First-principles data

Calculations on interstitial H (charge -1; 8.7 Å into the Si0.75Ge0.25 from the interface; nearest its centre are H at 0.0 Å, Si at 1.7 Å and Si at 2.4 Å) in a stack of SiO2 on Si0.75Ge0.25(001) biaxially strained to the Si lattice constant with PBEsol on HSE06 geometries (remark: atoms' shifts narrowly missed their lab check; one small model of the interface; the alloy is an ordered stand-in) yield a defect-induced initial-state Ge 2p core-level shift for one atom 4.4 Å from the defect center of -0.26 eV and a defect-induced initial-state Ge 2p core-level shift for one atom 4.5 Å from the defect center of -0.21 eV. With PBEsol on HSE06 geometries, we obtain for interstitial H (charge -1; 0.5 Å into the Si from the interface; nearest its centre are H at 0.0 Å, Si at 1.6 Å and Si at 2.5 Å) in a stack of coherent epitaxial Si0.5Ge0.5 film on Si(001) (remark: atoms' shifts narrowly missed their lab check; one small model of the interface) a defect-induced initial-state Ge 2p core-level shift for one atom 4.2 Å from the defect center of -0.52 eV, a defect-induced ΔEB(Ge 2p) (initial state, averaged over 2 atoms 4.4 Å from the defect center) of -0.18 eV, a defect-induced ΔEB(Si 2p) (initial state, averaged over 2 atoms 4.4 Å from the defect center) of -0.21 eV and a defect-induced initial-state Si 2p core-level shift for one atom 4.5 Å from the defect center of -0.21 eV. With PBEsol on HSE06 geometries, we obtain for a Ge dangling bond (backed by two Ge and one O) (charge 0; spin moment 1 μB; 0.8 Å into the Ge from the interface; nearest its centre are Ge at 0.0 Å, O at 1.8 Å and Ge at 2.5 Å) in a stack of GeO2 on Ge(001) (remark: atoms' shifts narrowly missed their lab check; one small model of the interface) a defect-induced initial-state Ge 2p core-level shift for one atom 3.4 Å from the defect center of 0.05 eV, a defect-induced initial-state Ge 2p core-level shift for one atom 3.8 Å from the defect center of 0.07 eV, a defect-induced ΔEB(O 1s) (initial state, averaged over 2 atoms 3.9 Å from the defect center) of 0.05 eV, a defect-induced ΔEB(Ge 2p) (initial state, averaged over 2 atoms 3.9 Å from the defect center) of 0.00 eV, a defect-induced ΔEB(Ge 2p) (initial state, averaged over 2 atoms 4.1 Å from the defect center) of -0.01 eV and a defect-induced initial-state O 1s core-level shift for one atom 4.2 Å from the defect center of 0.00 eV. With PBEsol on HSE06 geometries, we obtain for a Si dangling bond (backed by one Ge, one O and one Si) (charge 0; spin moment 1 μB; 0.4 Å into the Si0.5Ge0.5 from the Si0.5Ge0.5/SiO2 interface at the channel's lower face; nearest its centre are Si at 0.0 Å, O at 1.6 Å and Si at 2.3 Å) in a stack of HfO2/SiO2 on s-Si0.5Ge0.5(001) (pseudomorphic to Si) (remark: atoms' shifts narrowly missed their lab check; one small model of the interface; the alloy is an ordered stand-in) a defect-induced initial-state Ge 2p core-level shift for one atom 3.9 Å from the defect center of 0.00 eV, a defect-induced initial-state Si 2p core-level shift for one atom 3.9 Å from the defect center of 0.00 eV, a defect-induced ΔEB(Si 2p) (initial state, averaged over 2 atoms 4.0 Å from the defect center) of -0.01 eV, a defect-induced initial-state Ge 2p core-level shift for one atom 4.0 Å from the defect center of 0.00 eV, a defect-induced ΔEB(O 1s) (initial state, averaged over 2 atoms 4.1 Å from the defect center) of 0.01 eV and a defect-induced initial-state O 1s core-level shift for one atom 4.2 Å from the defect center of -0.02 eV.